[PBEsol ΔSCF on r2SCAN+rVV10 geometries] aminated m-HfO₂(001) surface with bridging NH₂ and bridging OH coverages of 3.8 and 3.8 nm⁻², respectively, C atom (in C4F5; bonded to 2 C, and to O of the surface) of reacted hexafluorobutadiene (split into C4F5 (on O) and F (on Hf)), at a coverage of 0.95/nm² (remark: not checked against measurements; the surface is metastable, as it has a lower form; other products may be lower): C 1s ΔBE relative to C bonded to 2 C and F in the isolated gas-phase C₄F₆ molecule = -3.05 eV